DFT results

RPBE on r²SCAN geometries gives Co impurity in Si₂W in I4/mmm (element-rich limits at μ_i = μ_i(pure element) or where a vacancy formation energy reaches zero, other compounds neglected) (remark: the same calculation in r2SCAN missed its lab check; may not be converged with the cell's size; the lone guest isn't fully relaxed; this route is in doubt) an activation energy for W-vacancy-mediated diffusion at equilibrium under W-rich conditions, referenced to the most stable site of 8.94 eV, an equilibrium activation energy Q for diffusion via Si vacancies in the W-rich limit, measured from its lowest-energy site of 1.76 eV, an equilibrium activation energy Q for diffusion via W vacancies in the Si-rich limit, measured from its lowest-energy site of 7.86 eV and an activation energy for Si-vacancy-mediated diffusion at equilibrium under Si-rich conditions, referenced to the most stable site of 3.41 eV.

transition-state theory with Eckart tunneling on r²SCAN-D4//ωB97X-D3(BJ) gives the gas-phase reaction Hf(CH3)2Cp2 + cyclo[OSiH2OSiH2] → Hf(OSiH2OSiH2CH3)(CH3)Cp2 (second reactant: a molecular model of a siloxane ring of two Si; surface modeled: silica) (remark: not checked against measurements; overstated, as the saddle lies below the reactants) a log₁₀ of the rate coefficient in cm³ molecule⁻¹ s⁻¹ at 100 °C in the high-pressure limit of -18.3, a log₁₀ of the rate coefficient in cm³ molecule⁻¹ s⁻¹ at 200 °C in the high-pressure limit of -17.9, a log₁₀ of the rate coefficient in cm³ molecule⁻¹ s⁻¹ at 300 °C in the high-pressure limit of -17.7 and a log₁₀ of the rate coefficient in cm³ molecule⁻¹ s⁻¹ at 400 °C in the high-pressure limit of -17.4.

ωB97M-V/C-PCM//B3LYP-D4 predicts that H₂PO₄⁻-mediated Si–N bond breaking in the SiF₃-N(SiH₃)₂ cluster model of silicon nitride in water (3 additional explicit water molecules, 1 M etchant, associative mechanism) (remark: this method missed its lab check) has a free energy of adduct intermediate IM3 with respect to the isolated reactants at 25 °C of -10.3 kJ mol⁻¹, a ΔG_TS4 relative to the sum of the isolated reactants (H transfer, T = 25 °C) of 1.4 kJ mol⁻¹, a Gibbs free energy of the fourth intermediate (adduct) relative to the separated reactants at 25 °C of -18.4 kJ mol⁻¹, a G_rel of the 5th intermediate (adduct, T = 25 °C, referenced to separated reactants) of -33.6 kJ mol⁻¹, a Gibbs free energy of TS6 (Si-N bond cleavage) relative to the separated reactants at 25 °C of -26.2 kJ mol⁻¹ and a ΔG of the product complex vs. separated reactants (25 °C) of -42.0 kJ mol⁻¹.

ωB97M-V/SMD//B3LYP-D4 with no outer waters predicts that [Cu(OH)₄]2− in water (square planar, doublet) has a Cu partial atomic charge (IAO) of 1.35 e, an average OH ligand charge (IAO) of -0.84 e, an IAO charge on the most positive H of 0.354 e and a spin population ρ_s(Cu) of 0.69.

rev-vdW-DF2 with HSE06 band edges gives magnesium incorporated on the titanium sublattice in anatase O₂Ti in I4₁/amd (chemical potentials referenced to the elemental phases) (remark: not checked against measurements) a formation energy with the Fermi level at midgap of 4.11 eV and a most stable charge state with the Fermi level at midgap of -2 e.

PBE0-D3(BJ) on r²SCAN+rVV10 geometries predicts that the reaction Si-N + NH3 → Si-NH2 + H-N of one molecule with one Si-N bond in amorphous Si2N2O (mean over 3 typical bonds) (remark: barely checked against measurements; a learned potential made the glass; probably about 0.2 eV too low, to judge by coupled cluster on molecules; at some sites the attacked bond doesn't fully break; at some sites a higher saddle may lie on the way) has a TS energy (relative to the isolated molecule and bare glass) of 2.61 eV.

DFT (r2SCAN) gives the silicon–nitrogen complex (Si_{Al}–Nᵢ) in AlN (ground-state configuration in each charge state) (remark: the pair may not be bound; not checked against measurements) a lowest eigenvalue of the elastic dipole tensor in charge state +2, with the Fermi level at the VBM (positive for lattice expansion) of 2.3 eV, an elastic dipole P_mid (intermediate eigenvalue, positive for outward expansion of the crystal), charge +2, E_F = VBM of 11.5 eV and a maximum eigenvalue of the elastic dipole tensor P_ij for q = +2 and E_F = E_VBM (positive = expansive) of 21.9 eV.

r²SCAN+rVV10 predicts that one triplet O2 molecule in SiO₂ glass (diffusion bottleneck in a single cell, Si8O8 ring, centred 2.06 Å from the closest atom of the pristine glass, closest O···O contact 2.56 Å) (remark: a learned potential made the glass; the search can miss sites where the gas takes an electron or reacts) has a length of the activated jump of 5.0 Å, a Δr_max of the glass atoms (initial to final state of the jump) of 0.3 Å, a single-hop migration barrier from the shallower site (coarser settings) of 0.61 eV and a single-hop migration barrier from the deeper site (coarser settings) of 0.93 eV.

r²SCAN+rVV10//rev-vdW-DF2 gives the reaction Mo(N(CH3)2)3(NH)* → Mo(N(CH3)2)3* + NH* on Mo/N-terminated β-Mo2N(001) (remark: the same calculation in rev-vdW-DF2 missed its lab check) an activation energy from the adsorbed reactant of 1.21 eV.

rev-vdW-DF2 with HSE06 band edges predicts that interstitial Ru in zinc-blende AlAs in F-43m (with the pure elements as reservoirs) (remark: a lower state may be missing; not checked against measurements) has a formation energy with the Fermi level at midgap of 2.43 eV and a most stable charge state with the Fermi level at midgap of 1 e.

HISS + transition-state theory with r²SCAN prefactors predicts that O-vacancy defect in an a-In-Ga-O film composition of In:Ga = 1:5 (atomic) (180-atom model no. 4) (remark: a learned potential made the glass; not checked against measurements; corrected for the glass's own relaxation) has a log10 of the defect diffusion coefficient in cm²/s at 100 °C, with the Fermi level at the CBM and trapping at charge 0 of -32.5, a log10 of the defect diffusion coefficient in cm²/s at 200 °C, with the Fermi level at the CBM and trapping at charge 0 of -25.7, a log10 of the defect diffusion coefficient in cm²/s at 300 °C, with the Fermi level at the CBM and trapping at charge 0 of -21.3 and a log10 of the defect diffusion coefficient in cm²/s at 400 °C, with the Fermi level at the CBM and trapping at charge 0 of -18.2.

r²SCAN+rVV10 on rescaled rev-vdW-DF2 geometries predicts that substitutional Ge at the Mo site 4.6 Å below the Si-terminated (10-11) surface of hexagonal MoSi₂ (remark: the same calculation in rev-vdW-DF2 missed its lab check on pure metals) has an E_sub (Ge replacing Mo, solid Ge and Mo as references) of 5.05 eV.

RPBE//rev-vdW-DF2 gives Ru(Me-amd)2(CO)2 adsorbed on Ru(0001) precovered with 12.6 Si per nm² (1.59 nm² cell, Me-amd: N,N'-dimethylacetamidinate) (remark: the same calculation in rev-vdW-DF2 missed its lab check on clean surfaces; the surface itself rearranges; an adsorbed state may be short-lived; the layer has a lower arrangement that the search missed; the search may have missed a lower arrangement of the layer; it binds differently on the clean surface) a ΔΔE_ads vs. clean surface (positive = weaker binding) of 0.62 eV.

transition-state theory on rev-vdW-DF2//r²SCAN+rVV10 predicts that the reaction [C2F3O2]* + MoCl5 → Cl* + [C2F3O2]MoCl4* at a full inhibitor layer of CF3COOH (bound by CF3COOH → C2O2F3* + ½ H2; 5.6 per nm²), less one molecule per cell, on bare TiN(100) (1.78 nm² cell, gas at 10 Pa) (remark: not checked against measurements; from a constrained structure, not a true saddle; the final products' energy is unknown; with estimated vibrations) has a log10 of the net turnover frequency in s⁻¹ at 250 °C, neglecting competing reactions of -21.6, a log10 of the net turnover frequency in s⁻¹ at 400 °C, neglecting competing reactions of -17.3 and a log10 of the net turnover frequency in s⁻¹ at 550 °C, neglecting competing reactions of -14.5.

ωB97M-V//ωB97X-D3(BJ) gives gaseous OsO (name: osmium monoxide) an Os(6s) character of the attached electron's orbital at the anion's equilibrium geometry of 79 %, an Os(5d) character of the attached electron's orbital at the anion's equilibrium geometry of 15 %, a fraction of the excess-electron orbital not spanned by the occupied free-atom shells at the anion equilibrium geometry of 4 % and an RMS radius of the excess-electron orbital in the relaxed anion of 1.9 Å.

HSE06 on r²SCAN geometries gives a Ga atom (bonded to 4 O; 3.36 Å from the defect) at an O vacancy holding one H (charge +1; as H on metal; the missing O was bonded to 2 In and 2 Ga; nearest metals In at 2.0 Å, Ga at 2.3 Å, In at 2.3 Å, Ga at 2.4 Å and In at 2.9 Å) in amorphous InGaZnO_x (In/Ga/Zn molar ratio 3/2/1) (remark: such values missed their lab check; a learned potential made the glass) a ⁷¹Ga quadrupolar coupling constant C_Q of 25.6 MHz.